MACE-MPA-0 (machine-learned potential) gives CaTiH4 (R-3m) an energy of formation of -0.48 eV/atom.
DFT-r2SCAN predicts that Pt2SSe (P-4m2) has an energy of formation of -0.45 eV/atom.
MACE-MPA-0 (machine-learned potential) predicts that Pb3GeTeSSe2 (C2/m) has an energy of formation of -0.40 eV/atom.
DFT-HSE06 gives LaZnGa (P63/mmc) an energy of formation of -0.61 eV/atom.
optB88-vdW predicts that Y6ScInN8 (P2/m) (remark: doubtful: it includes the strain energy of another functional's geometry) has an energy of formation of -1.95 eV/atom.
DFT-HSE06 predicts that YFeZn5 (P4/mmm) (remark: not the ground state) has an energy of formation of -0.05 eV/atom.
DFT-r2SCAN predicts that Sr2Cu2ZrSe5 (C2/m) has an energy of formation of -1.48 eV/atom.
WC predicts that CaAg6Ga2 (P4/mmm) has an energy of formation of -0.18 eV/atom.
MACE-MPA-0 (machine-learned potential) gives Cd4SnO5 (I4) an energy of formation of -1.14 eV/atom.
MACE-MPA-0 (machine-learned potential) gives Sr2SnIrO6 (C2/m) an energy of formation of -2.02 eV/atom.
DFT-PBEsol gives Co3Pd2Ge3 (P3m1) an energy of formation of -0.06 eV/atom.
PET-MAD-S 1.6 (machine-learned potential) gives Ga3AlPBi3 (Pmm2) an energy of formation of -0.09 eV/atom.
DFT-r2SCAN gives α-quartz SiO2 (P3121) an energy of formation of -3.06 eV/atom. Experiment gives it a formation enthalpy of -910.9 kJ/mol (low quartz (α-quartz), 298 K).
DFT (LDA) gives calcium pyroarsenate (P-1) (remark: doubtful: it includes the strain energy of another functional's geometry) an energy of formation of -2.32 eV/atom.
MACE-MPA-0 (machine-learned potential) predicts that MgAl2HfO6 (R3) has an energy of formation of -3.20 eV/atom.
MACE-MPA-0 (machine-learned potential) gives YSi3 (Pm-3m) an energy of formation of -0.16 eV/atom.